DFT results

Sn3S5Se [P3m1] was studied in PET-OMat-S+D3(BJ) (machine-learned potential), where its volume equals 23 Å³/atom.
Al₂CuPt [#10] was studied in EAM (force field) (remark: doubtful: it relaxed to a cell whose proportions differ from the given one's by over 8%), where its volume equals 14 Å³/atom.
Within PBE+D3(BJ), AgH₄GaO₄ [#10] (1 GPa) is found to have a volume of 9 Å³/atom.
ordered As₂S₁.₅Te₁.₅ [#71] was studied in DFT (LDA), where its volume equals 22 Å³/atom.